## InGa2Al2N5 (Cm)
WC results
remark: doubtful: it includes the strain energy of another functional's geometry
enthalpy of mixing ΔH_mix from the Imm2 end members Ga3Al2N5 and In3Al2N5: 15.43 meV atom⁻¹